First-principles data

| formula | space group | functional | remark | largest atomic magnetic moment [Bohr magnetons] | μ<sub>0M</sub> [T] | magnitude of the spin polarization at the Fermi level [%] | energetic preference for ferromagnetism over the lowest-lying alternative ordering [meV per magnetic atom] |
|---|---|---|---|---|---|---|---|
| tetragonal Nd2 Sc1 Si2 | P4/mbm, #127 | DFT (r2SCAN) | 4f moments left out | 0.15 | 0.04 | 13 | 5 |